First-principles data

compound & symmetry & system & method & remark & result \\
\hline
amorphous InZnO_x (In/Zn = 1/2) & - & O atom (neighbours Zn at 1.96 Å (which has 4 O), In at 2.06 Å (5 O), Zn at 2.20 Å (4 O), In at 2.38 Å (6 O); 2.43 Å from the defect) at interstitial H (charge -1; as H on metal; nearest metals Zn at 1.7 Å, Zn at 2.0 Å, In at 2.0 Å, In at 2.8 Å and Zn at 3.3 Å) & r2SCAN ΔSCF & not checked against measurements; a learned potential made the glass; it may ionize in a larger cell; usually not the lowest form at this charge; without the cell's charged background, about 0.2 eV higher per unit of positive charge & core-electron binding energy shift ΔCEBE of O 1s from the O mean in the defect-free film -0.13 eV \\
amorphous InGaO_x (In/Ga = 3/1) & - & O atom (bonded to 4 In at 2.06 to 2.23 Å), sample 8, generated by quenching, no defect introduced & r2SCAN with semicore states & such values missed their lab check; a learned potential made the glass & C_Q(¹⁷O) 2.48 MHz \\
GaN(0001) with 0.75 ML OH and 0.25 ML H2O on the top-layer Ga atoms & - & band of the O-H stretch of weakly hydrogen-bonded OH bonded to Ga (the higher in wavenumber of 2 such; one mode per cell), supercell cross-section 1.0 nm² & r2SCAN+rVV10 & the slab has an unscreened polarization field; rough for a hydrogen-bonded group & anharmonic wavenumber ν̃_anh (Morse approximation) 3591 cm^-1 \\
O2 adsorbed on Ir(111) precovered with 7.8 CO per nm² & - & 1.03 nm² cell & rev-vdW-DF2 & - & shortest O-Ir distance (adsorbate O, surface Ir) 1.99 Å; O–O bond length in the adsorbate 1.42 Å \\
amorphous GaZnO_x (Ga/Zn = 2/1) & - & O atom (bonded to 3 Ga; 2.76 Å from the defect) at an O vacancy (charge +2; the missing O was bonded to 3 Ga and 1 Zn; nearest metals Ga at 2.4 Å, Ga at 2.4 Å, Ga at 2.5 Å, Zn at 2.7 Å and Zn at 3.0 Å) & r2SCAN & such values missed their lab check; a learned potential made the glass; includes a lasting rearrangement of the glass & C_Q(¹⁷O) 5.14 MHz; asymmetry parameter η of the electric field gradient tensor 0.51 \\
TiN(001)–amorphous Al2O3–TiN(001) junction & - & Ti atom (bonded to 6 N at 2.01 to 2.26 Å; bonded to the added N; in the electrode's outer plane) at N on O's site (2.1 Å into the amorphous Al2O3 from the electrode's outer plane) in a stack & LAK ΔSCF on r2SCAN geometries & atoms' shifts narrowly missed their lab check; one small model of the interface; the stack has a lower, rebuilt form & Ti 2p chemical shift relative to the same atom in the absence of the defect 0.26 eV \\
orthorhombic IrSi & Pnma, no. 62 & unsupported nanowire of diameter 1.33 nm with its axis along [010], made, modeled as a periodic Ir16Si16 cell of 32 atoms & RPBE on rescaled r2SCAN geometries & not checked against measurements & E − E_bulk per atom at 0 K 0.549 eV atom⁻¹; excess energy per unit nominal surface area at 0 K 2.03 J/m^2 \\
Al(MeCp)(CH3)2 adsorbed on Al-terminated D023-ZrAl3(110) & - & - & detailed balance with unit sticking on optB88-vdW//rev-vdW-DF2 & the same calculation in rev-vdW-DF2 missed its lab check on binding energies; some starts fell apart, so it may be short-lived & lg(k_des/s⁻¹) at T = 200 °C 3.5; lg(k_des/s⁻¹) at T = 300 °C 6.3; lg(k_des/s⁻¹) at T = 400 °C 8.2 \\
W2C & P-31m & Mg migration by the vacancy mechanism, on W's site, paired with a vacancy of W, rich limits set by the pure elements or spontaneous vacancies, ignoring other compounds & PBEsol on r2SCAN geometries & the same calculation in r2SCAN missed its lab check; diffusion in real samples may be far faster & Ea for diffusion, equilibrium cv, W-rich 5.04 eV; Ea for diffusion, equilibrium cv, C-rich 4.94 eV \\
reaction HfCp2Cl2* + H* → HfCpCl2* + CpH* on Hf/N-terminated HfN(100) & - & - & harmonic transition-state theory on RPBE//rev-vdW-DF2 & a lower minimum lies just before the saddle; only an estimate, as no saddle converged & log10 of the forward reaction rate per site in s⁻¹ at unit coverages and 200 °C -7.8; log10 of the forward reaction rate per site in s⁻¹ at unit coverages and 300 °C -4.4; log10 of the forward reaction rate per site in s⁻¹ at unit coverages and 400 °C -1.9 \\
Hf0.5Zr0.5O2 with the monoclinic P21/c structure and dual cation substitution by Ge (6.25%) and Ti (6.25%) & - & zero stress, one Hf14Zr14Ge2Ti2O64 special quasirandom structure (SQS) & r2SCAN & not checked against measurements & E − E_Pca2_1 -43.3 meV per formula unit \\
diffusion of the interstitial H along the Σ11 (113)[1-10] symmetric tilt grain boundary in fluorite CoSi2 & - & - & PBEsol & not checked against measurements & migration barrier along [1-10] 0.74 eV; migration barrier along [33-2] 0.89 eV; lowest-direction migration energy relative to bulk 0.44 eV; migration barrier in the easiest direction minus the bulk's, plus the segregation energy -0.02 eV \\